First-principles data

RbLiZnO2 (110) (C2/m), 12.7 Å thick layer; r2SCAN+D3(BJ); calculated minimum direct band gap: 2.174 eV
InGaTe3 (001) (P21/c), 22.1 Å thick layer; HSE; calculated minimum direct band gap: 1.553 eV
AuAsTe (010) (Cm), 6.0 Å thick layer; HSE; calculated minimum direct band gap: 0.566 eV
CdHg2SSe2 (100) (Cmc21), 6.4 Å thick layer; HSE; calculated minimum direct band gap: 2.312 eV
MgCd2Hg2Te5 (Imm2); HSE; calculated minimum direct band gap: 1.058 eV
Ba2PN3 (Cmcm); HSE; calculated minimum direct band gap: 2.621 eV
Cu2CdSiS2Te2 (110) (Fmm2), 5.8 Å thick layer; HSEsol; calculated minimum direct band gap: 1.758 eV
Cs2K2HgSb2 (R-3m), (11-20) surface, 9.1 Å film; HISS; calculated minimum direct band gap: 1.043 eV